| Compound | Space group | System | Theory | Remark | Result | lab value |
|---|---|---|---|---|---|---|
| tetragonal HfTiCu(110) slab | I4mm | slab thickness = 4.3 Å | GGA-PBEsol | - | near-Fermi-level density of states (DOS, window half-width ≈ 0.2 eV) 1.696 states/eV per atom | - |
| Ta4TiC5 | Immm | - | GGA-PBEsol | - | near-Fermi-level density of states (DOS, window half-width ≈ 0.2 eV) 0.294 states/eV per atom | - |
| CaY2Te3 | P-3m1 | (11-20) surface, 4.4 Å film | vdW-DF2 | - | near-Fermi-level density of states (DOS, window half-width ≈ 0.2 eV) 0.769 states/eV per atom | - |
| Ca6AuSb2 | - | (10-10) film, film thickness ~14 Å, plane indexed on the ordered lattice | r²SCAN | - | near-Fermi-level density of states (DOS, window half-width ≈ 0.2 eV) 0.303 states/eV per atom | - |
| orthorhombic LaIrIn4(001) slab | Pmma | slab thickness = 7.4 Å | r2SCAN+SOC | - | near-Fermi-level density of states (DOS, window half-width ≈ 0.2 eV) 0.613 states/eV per atom | - |
| rhombohedral Co5NiCu(11-20) slab | R3m | slab thickness = 3.7 Å | GGA-PBEsol | - | near-Fermi-level density of states (DOS, window half-width ≈ 0.2 eV) 1.291 states/eV per atom; degree of spin polarisation around E_F -76.65 %; largest on-site spin moment 1.919 Bohr magnetons | - |
| L12 MnPt3 | - | - | r²SCAN | - | near-Fermi-level density of states (DOS, window half-width ≈ 0.2 eV) 0.680 states/eV per atom; average electron speed at the Fermi level 4.900 10⁵ m/s; degree of spin polarisation around E_F 22.61 %; largest on-site spin moment 4.006 Bohr magnetons | ordered moment = 3.64 μB (Cu3Au type, for Mn) |
| tetragonal Ta3Nb5(110) slab | P4/mmm | slab thickness = 6.9 Å | HSE | doubtful | near-Fermi-level density of states (DOS, window half-width ≈ 0.2 eV) 0.851 states/eV per atom | - |